Compound; Symmetry; Case; Functional; Remark; Ionization potential [eV]
Rb4PdPtC4; C2/m; (010)-oriented surface, 8.0 Å slab; HSE06@PBE; -; 3.3
InGaS2; R3m; nanosheet, layer number N = 1; r2SCAN+D3(BJ); doubtful; 6.5
W3Se5S; -; nanosheet; DFT (LDA); doubtful; 5.3
MgZnO2; C2/m; (010) surface, 7.6 Å film; DFT (PBE); -; 4.8
Sb2Ge3O9; -; silicon incorporated on the germanium sublattice in a sheet, 1/6 substitution; HSE06@PBE; -; 7.4
4H diamond (carbon); -; (0001)-oriented surface, slab thickness 12.4 Å, H-passivated; HSEsol; -; 4.0
In3GaTe2Se2; C2; (100) surface, 8.2 Å film; DFT (r2SCAN); doubtful: the cells may differ in a second way, such as a distortion that only some of them made, so their differences needn't come from the stated change; 5.2
elemental phosphorus; -; germanium on a lattice site in a sheet, 1/32 substitution; hybrid DFT (HSE06); -; 6.3